Calculations on IrBeSi in P4/nmm with DFT-r2SCAN yield a net spin moment of 0.00 μB per atom. Calculations on Ac2C2I in P3121 with DFT-PBEsol yield a net spin moment of 0.00 μB per atom. With r²SCAN+rVV10, we obtain for Rb2(IO3)(NO3) in Cm a net spin moment of 0.00 μB per atom. Calculations on Hf2 O8 Si1 Ti1 in I-4, #82 with r²SCAN+rVV10 yield a net spin moment of 0.00 μB per atom. With r²SCAN+rVV10, we obtain for BaPb3S4 in I4/mmm a net spin moment of 0.00 μB per atom. Calculations on SrYO2I in Cmcm with DFT-HSE06 yield a net spin moment of 0.00 μB per atom. Calculations on Cs1 F1 I1 in I4/mmm, #139 with r²SCAN+rVV10 yield a net spin moment of 0.00 μB per atom. With optB86b-vdW, we obtain for As2 I3 P1 Te3 in P31m, #157 a net spin moment of 0.00 μB per atom.